Simulation summary

Task: estimate the DFT-LDA result for cubic Ni2In (space group Fd-3m) (remark: doubtful: it includes the strain energy of another functional's geometry).
Answer: relative energy vs. the P63/mmc polymorph -7.58 meV/atom